CuGaS2 (Cm) by HSE06 hybrid DFT -> calculated bandgap energy 1.6 eV; vs measured: CuGaS2 (chalcopyrite, I-42d): band gap = 2.38 eV (298 K)
AlPS4 (P222) by HSE06+D3 -> calculated bandgap energy 3.7 eV
SrMg2Cl6 (P-31m) by r²SCANh -> calculated bandgap energy 7.0 eV
Hf2Ni2Bi3 (R3m) by DFT-LDA -> calculated bandgap energy 0.0 eV